Calculated properties

At the HSE06 level, PbSn<sub>3</sub>Ru<sub>2</sub> (Fmm2) shows a B<sub>0</sub> of 130 GPa. At the PET-OMat-S (machine-learned potential) level, an Ag substitutional on Nb in Au<sub>2</sub>Nb (P6/mmm) (1 out of 9) shows a ΔE<sub>sub</sub> of 1.24 eV. According to PBEsol, Zr<sub>2</sub>Hf<sub>2</sub>N<sub>3</sub> (C2/m) has a lowest optical-branch frequency at the BZ center (negative for an imaginary mode) of 128.1 cm-1. At the vdW-DF level, the ordered Ge<sub>0.8</sub>Si<sub>0.2</sub>(100) surface (C2/m) (H-passivated thin film, t = 17.2 Å) shows an electron affinity (EA) of 3.71 eV. According to LDA, an Al substitutional on Zn (next to 4 Te) in ordered Cd<sub>0.5</sub>Zn<sub>0.5</sub>S<sub>0.25</sub>Te<sub>0.75</sub> (Pm) (1 out of 8) (remark: doubtful: it includes the strain energy of another functional's geometry) has a ΔE<sub>sub</sub> of 0.76 eV. According to PBEsol, La<sub>6</sub>GeAs<sub>3</sub>S<sub>2</sub> (P-1) has a density of electronic states g(E) within roughly 0.4 eV on either side of the Fermi level of 0.318 states/eV per atom. According to PBEsol, OsCr<sub>3</sub>S<sub>4</sub> (P-1) has an atomic volume of 13.4 A^3/atom. At the r2SCAN+SOC level, a Li substitutional on Mg (4-fold site) in ordered Mg<sub>2.5</sub>Zn<sub>0.5</sub>Ga (P6<sub>3</sub>/mmc) (1 out of 30) (remark: doubtful: it includes the strain energy of another functional's geometry) shows a ΔE<sub>sub</sub> of -0.26 eV. According to r2SCAN, a S substitutional on As in In<sub>2</sub>Cs<sub>2</sub>As<sub>2</sub>O (C2/m) (1 out of 8) has a lattice parameter along the a axis of 13.08 Å, a lattice constant b of 4.476 Å, a lattice parameter c of 8.458 Å, a mean dopant–neighbour distance over the 3 closest atoms of 2.695 Å and a relative change in mean atomic volume of 0.148 %. According to SevenNet-l3i5 (machine-learned potential), ordered Ba<sub>0.25</sub>Sr<sub>0.75</sub>O<sub>2</sub> (Fmmm) has an atomic volume of 16.3 A^3/atom. According to optB86b-vdW, the (110) surface of Co2ZnGe (P4/mmm) (10.0 Å film) (remark: doubtful: it includes the strain energy of another functional's geometry) has a surface energy per unit area of 1.50 J/m^2. According to BLYP, Ti3Ir2PdZnIn2 (Amm2) has a density of electronic states g(E) within roughly 0.4 eV on either side of the Fermi level of 0.646 states/eV per atom. At the r2SCAN level, the Au<sub>2</sub>Zr(110) surface (I4/mmm) (thickness t = 12.5 Å) shows a ⟨d<sub>NN</sub>⟩ of 2.892 Å, a separation of the film's two opposite outermost atomic planes of 10.12 Å and a smallest interatomic separation of 2.871 Å. According to r2SCAN+SOC, a S substitutional on N (site 1 of 5) in WTa<sub>5</sub>CN<sub>5</sub> (Pm) (1 out of 10) (remark: doubtful: it includes the strain energy of another functional's geometry) has a ΔE<sub>sub</sub> of 3.08 eV. At the TM level, a neutral H interstitial defect in NaGeP (P6<sub>3</sub>mc) (24-atom cell, chemical potentials of the pure elements) (remark: doubtful: it includes the strain energy of another functional's geometry) shows a formation enthalpy of 0.65 eV. At the r2SCAN level, a Li substitutional on Ge in Zr<sub>3</sub>GeO<sub>8</sub> (I-42m) (1 out of 4) shows a ΔE<sub>sub</sub> of 7.18 eV. According to MS0, AlZnBaSi<sub>2</sub> (I-4m2) (remark: doubtful: it includes the strain energy of another functional's geometry) has a formation energy from the elements of -0.20 eV per atom. At the r2SCAN level, a Ta substitutional on W in ordered Rb<sub>1.5</sub>Na<sub>0.5</sub>WO<sub>4</sub> (P-3m1) (1 out of 6) shows a total spin moment per cell of 1 Bohr magnetons and a largest single-site spin moment (m<sub>max</sub>) of 0.389 Bohr magnetons. At the LDA level, the Al<sub>2</sub>ZnSc<sub>2</sub>(100) surface (P4/mbm) (thickness t = 6.5 Å) shows an electron work function of 3.53 eV. According to vdW-DF2, Ni<sub>3</sub>CuCo<sub>4</sub>P<sub>4</sub> (I-42m) (remark: doubtful: it includes the strain energy of another functional's geometry) has a formation energy from the elements of -0.09 eV per atom. At the HSE06 level, a Cu substitutional on Pt in ZnAu<sub>2</sub>PtSc<sub>4</sub> (R-3m) (1 out of 4) shows a density of electronic states g(E) within roughly 0.4 eV on either side of the Fermi level of 0.490 states/eV per atom. At the HSE06 level, the Au<sub>5</sub>MgSr(100) surface (I-4m2) (thickness t = 7.1 Å) shows a calculated E<sub>gap</sub> of 0.00 eV. At the r2SCAN level, a (100) film of EuZnSbF (about 8 Å thick, with P for the outermost Sb) shows an electron affinity (EA) of 2.04 eV. At the PBEsol level, an Ag substitutional on Mg in SnIn<sub>2</sub>MgAs<sub>4</sub> (I-42m) (1 out of 5) shows a ΔE<sub>sub</sub> of 1.78 eV. At the PBEsol level, a neutral Sb vacancy (site 3 of 7) in Ga<sub>6</sub>InSb<sub>7</sub> (P1) (28-atom cell, chemical potentials of the pure elements) shows a formation enthalpy of 2.72 eV. According to PBEsol, a N substitutional on O (4-fold site) in WHgO<sub>4</sub> (C2/c) (1 out of 16) has a total spin moment per cell of 1 Bohr magnetons and a largest single-site spin moment (m<sub>max</sub>) of 0.596 Bohr magnetons. According to GAM, ZnCdSn2Sb4 (I-4) has a transverse elastic wave velocity in the polycrystal of 1.917 km s⁻¹ and a θ<sub>D</sub> from elastic constants of 191.1 K. According to r2SCAN, a neutral Pd vacancy in BiPd<sub>4</sub>Pt<sub>4</sub> (I4/mmm) (27-atom cell, chemical potentials of the pure elements) has a formation enthalpy of 0.78 eV. According to optB88-vdW, an As substitutional on Se in Pt<sub>3</sub>Nb<sub>2</sub>S<sub>8</sub>Se<sub>2</sub> (P-3m1) (1 out of 6) (remark: doubtful: it includes the strain energy of another functional's geometry) has a ΔE<sub>sub</sub> of 0.61 eV. At the rMS-RPBEl level, the Ga<sub>2</sub>IrSc(110) surface (Cmcm) (thickness t = 11.5 Å) shows a density of electronic states g(E) within roughly 0.2 eV on either side of the Fermi level of 0.486 states/eV per atom. At the PET-OMat-S (machine-learned potential) level, a C substitutional on B in Pt<sub>2</sub>SrB (P3<sub>2</sub>12) (1 out of 9) shows a ΔE<sub>sub</sub> of 1.59 eV. At the vdW-DF-cx level, RhPt (I41/amd) shows a density of electronic states g(E) within roughly 0.2 eV on either side of the Fermi level of 1.740 states/eV per atom and an avg. Fermi velocity v<sub>F</sub> of 3.741 10⁵ m/s.